{"compound": "tetragonal P42/nmc ZrO2", "system": "polar-phase (101) in-plane lattice, ε∥ = +3%, this phase in its lowest-energy epitaxial orientation", "method": "r2SCAN+rVV10", "remark": "the tetragonal cell is distorted, and is tetragonal only on average", "effective coordination number of Zr": 6.4, "mean bond length of Zr [Å]": 2.143, "effective coordination number of O": 3.2, "mean bond length of O [Å]": 2.147}